Simulation summary

Yb2Ni4As3P in Amm2 by PBEsol (remark: doubtful: it relaxed to a cell whose proportions differ from the given one's by over 8%) -> mean density of states in a window of roughly ±0.4 eV centred on EF 2.118 states/eV per atom, Voigt–Reuss–Hill shear modulus 53.12 GPa, Young's modulus (Voigt–Reuss–Hill average) 138.9 GPa, highest zone-center phonon frequency of the computed cell 353.7 1/cm, enthalpy of mixing ΔH_mix from the I4/mmm end members YbNi2P2 and YbNi2As2 2.839 meV per atom, isotropic Poisson ratio (VRH) 0.307